tetragonal La₂Ni₄GaGe₃ [#115], (112) facet
functional: the study of adsorption in HSE06 (starting from r2SCAN's structures)
E_ads(H) from HSE06: -0.52 eV
HSE06 adsorption energy of CO: -1.469 eV
HSE06-calculated ΔE_H* − ΔE_CO*: 0.95 eV